Simulation summary

Formula & Symmetry & Functional & Computed bandgap [eV] \\
\hline
orthorhombic AlAsO$_{3}$ & Pnma & hybrid DFT (HSE06) & 4.86 \\
tetragonal CdIn$_{2}$SnP$_{4}$ & I$\bar{4}$2m & HSE06+D3 & 1.48 \\